Simulation summary

A neutral interstitial O atom in monoclinic ordered MoP0.75As1.25 in Cm (36-atom simulation cell) was studied in vdW-DF2, where its density of states within about 0.4 eV of the Fermi energy equals 0.361 states/eV per atom.